{"compound": "Zr4Rh2N", "space_group": "Fd-3m", "method": "r²SCAN", "density [g/cm³]": 8.16, "energy above competing phases [meV/atom]": -4, "cohesive energy [eV/atom]": 6.60, "states at Fermi level [per eV per atom]": 0.88}
{"compound": "pyrite-type CdS2", "method": "r²SCAN", "density [g/cm³]": 4.59, "energy above competing phases [meV/atom]": 51, "cohesive energy [eV/atom]": 2.82}
{"compound": "MgIn2N2", "space_group": "R-3m", "method": "r²SCAN", "density [g/cm³]": 6.45, "energy above competing phases [meV/atom]": 14, "cohesive energy [eV/atom]": 3.56}
{"compound": "HfZr2N4", "space_group": "Pnma", "method": "r2SCAN+rVV10", "density [g/cm³]": 8.11, "energy above competing phases [meV/atom]": -5, "cohesive energy [eV/atom]": 7.31}
{"compound": "GeTe", "space_group": "Pnma", "method": "r²SCAN", "density [g/cm³]": 5.57, "energy above competing phases [meV/atom]": 60, "cohesive energy [eV/atom]": 3.08, "measured": "GeTe (R3m): cohesive energy 589 kJ/mol (heats of formation); GeTe (rhombohedral, R3m): density 6.19 g/cm³"}
{"compound": "LaGaTeO6", "space_group": "P-31c", "method": "r²SCAN", "density [g/cm³]": 5.96, "energy above competing phases [meV/atom]": -32, "cohesive energy [eV/atom]": 5.14}
{"compound": "PaZrTc2", "space_group": "P21/m", "method": "r²SCAN", "density [g/cm³]": 11.30, "energy above competing phases [meV/atom]": 143, "cohesive energy [eV/atom]": 6.40, "states at Fermi level [per eV per atom]": 0.71}
{"compound": "Sc4Sb3Te", "space_group": "Cmmm", "method": "r2SCAN+rVV10", "density [g/cm³]": 5.55, "energy above competing phases [meV/atom]": 8, "cohesive energy [eV/atom]": 4.65, "states at Fermi level [per eV per atom]": 0.29}
{"compound": "CoMnV4O12", "space_group": "C2/m", "method": "r2SCAN+U", "density [g/cm³]": 4.20, "energy above competing phases [meV/atom]": 0}
{"compound": "CsCu4Se3", "space_group": "P4/mmm", "method": "r²SCAN", "density [g/cm³]": 6.16, "energy above competing phases [meV/atom]": 19, "cohesive energy [eV/atom]": 3.44, "states at Fermi level [per eV per atom]": 0.44}
{"compound": "NaTlO2", "space_group": "R-3m", "method": "r²SCAN", "density [g/cm³]": 8.02, "energy above competing phases [meV/atom]": -151, "cohesive energy [eV/atom]": 3.42}
{"compound": "Mo3Al8", "space_group": "C2/m", "method": "r²SCAN", "density [g/cm³]": 5.10, "energy above competing phases [meV/atom]": -22, "cohesive energy [eV/atom]": 4.52, "states at Fermi level [per eV per atom]": 0.04, "measured": "density 5.049 g/cm³ (monoclinic, phase stable above 1403 K, X-ray)"}